First-principles data

At the PBEsol ΔSCF on r2SCAN geometries level, a Mo-on-W substitution in 2H-WSe2 in P63/mmc (2H polytype, at the measured lattice, charge 0, atom: Se with 1 Mo at 2.52 Å and 2 W at 2.52 Å, 2.5 Å from the defect) (remark: such values missed their lab check, which had only other elements) shows a Se 3d core-electron binding energy shift (ΔCEBE) relative to the pristine lattice of -0.04 eV.
At the HSE06 ΔSCF on r2SCAN geometries level, substitutional Se in diamond cubic Si (charge +2, atom: Se with 4 Si at 2.51 Å, part of the defect) (remark: such values missed their lab check, which had only other elements; one k-point can split like atoms by about 0.3 eV; less sure, as charge may have moved towards the hole) shows a ΔE_B(Se 3d) relative to Se_Si (q = 0) of 1.43 eV.